Task: estimate the r2SCAN-L result for a nanosheet of Sn2SeTe (biaxial in-plane strain ε = -1.2%).
Answer: ionisation energy 3.98 eV